First-principles data

[r2SCAN] PbTa2O6 (Pm, no. 6), (010)-oriented surface: surface energy per unit area = 1.06 J/m²
[r2SCAN] AlGeP (P3m1), (01-14) surface (remark: may be polar): surface energy per unit area = 1.08 J/m²